{"compound": "ScGe₂SbS₅", "space_group": "P3m1", "system": "two-dimensional (2D) nanosheet, 1-layer", "method": "DFT (LDA)", "remark": "doubtful", "ionisation energy [eV]": 6.70}
{"compound": "HfO2", "space_group": "P42/nmc", "system": "(100) surface, 8.9 Å film", "method": "HSE06@PBE", "ionisation energy [eV]": 6.23}
{"compound": "Bi2Te3", "system": "sheet", "method": "WC", "ionisation energy [eV]": 5.39}
{"compound": "(101̄0)-oriented 4H-SiC surface", "space_group": "P6₃mc", "system": "film thickness: 8.0 Å, termination: H", "method": "DFT (LDA)", "ionisation energy [eV]": 4.98}
{"compound": "LiOH", "space_group": "P4/nmm", "system": "two-dimensional (2D) nanosheet, 5-layer-thick film", "method": "DFT (LDA)", "ionisation energy [eV]": 5.13}
{"compound": "(100)-oriented Cu₃In₂AlO₆ surface", "space_group": "C2/m", "system": "d_slab = 21.4 Å", "method": "DFT (LDA)", "ionisation energy [eV]": 5.94}
{"compound": "(0001)-oriented SiSn surface", "space_group": "P6₃/mmc", "system": "film thickness: 6.9 Å, termination: H", "method": "TPSS", "ionisation energy [eV]": 4.75}
{"compound": "Cd₂SbPS₆", "system": "neutral sulfur vacancy (3-fold site) in a sheet, supercell size: 30 atoms", "method": "DFT-PBE", "remark": "doubtful", "ionisation energy [eV]": 6.05}
{"compound": "(100)-oriented Te₈S surface", "space_group": "C2", "system": "d_slab = 11.0 Å", "method": "DFT-PBE", "remark": "doubtful: the k-points may have missed a band edge, or a crossing of bands", "ionisation energy [eV]": 4.64}
{"compound": "(100)-oriented GeSiO₄ surface", "space_group": "Pmn2₁", "system": "d_slab = 7.0 Å", "method": "DFT-PBEsol", "ionisation energy [eV]": 6.94}
{"compound": "(001)-oriented ZnSnO₃ surface", "space_group": "C2/m", "system": "d_slab = 11.8 Å", "method": "HSE06@PBE", "ionisation energy [eV]": 9.14}
{"compound": "(010)-oriented CdCoF₄ surface", "space_group": "Cmmm", "system": "d_slab = 6.9 Å", "method": "RPBE", "ionisation energy [eV]": 5.44}
{"compound": "(001)-oriented monoclinic ZnWO₄ surface", "system": "d_slab = 5.0 Å", "method": "HSE06@PBE", "ionisation energy [eV]": 9.12}
{"compound": "Pt₃TeS₂Se₃", "system": "two-dimensional (2D) nanosheet", "method": "DFT (LDA)", "ionisation energy [eV]": 5.91}
{"compound": "CdZnSeTe", "space_group": "R3m", "system": "(11-20) surface, 8.8 Å film", "method": "WC", "ionisation energy [eV]": 5.49}
{"compound": "Bi2Sb2S3Te3", "space_group": "Cm", "system": "sheet, 2 layers", "method": "PBE+D3(BJ)", "remark": "doubtful", "ionisation energy [eV]": 5.15}
{"compound": "Pd₃P₂S₈", "space_group": "P3̄m1", "system": "two-dimensional (2D) nanosheet, 2-layer-thick film", "method": "DFT-PBEsol", "ionisation energy [eV]": 6.31}
{"compound": "Zn2SSe", "space_group": "P3m1", "system": "(11-20) surface, 7.8 Å film", "method": "r2SCAN+D3(BJ)", "ionisation energy [eV]": 6.27}
{"compound": "(101̄1)-oriented ilmenite-type KSbO₃ surface", "system": "d_slab = 9.1 Å", "method": "r2SCAN+D3(BJ)", "ionisation energy [eV]": 4.91}
{"compound": "BN", "space_group": "P6̄m2", "system": "two-dimensional (2D) nanosheet, 3-layer-thick film", "method": "HSE06@PBE", "ionisation energy [eV]": 6.58}
{"compound": "GeCrTe3", "system": "neutral Te-on-Cr antisite in a sheet, 30-atom cell", "method": "DFT-HSE06", "ionisation energy [eV]": 4.27}
{"compound": "(112̄0)-oriented GaAl₂Sb₃ surface", "space_group": "P3m1", "system": "d_slab = 4.3 Å", "method": "DFT-r2SCAN", "ionisation energy [eV]": 5.26}
{"compound": "SbPO₄", "space_group": "P2₁/m", "system": "two-dimensional (2D) nanosheet, 2-layer-thick film", "method": "r2SCAN+D3(BJ)", "ionisation energy [eV]": 6.69}
{"compound": "Cs2GeCl6", "space_group": "Fm-3m", "system": "(111) surface, 17.7 Å film", "method": "DFT-HSE06", "ionisation energy [eV]": 7.54}